Computed values

Task: estimate the r²SCAN result for orthorhombic AgZnGaTe3 (C222_1).
Answer: volume 29.9 Å³/atom

Task: estimate the HSE result for tetragonal In2BiP (I-42d).
Answer: Young's modulus in HSE06 62 GPa, shear modulus in HSE06 24 GPa and bulk modulus 49.2 GPa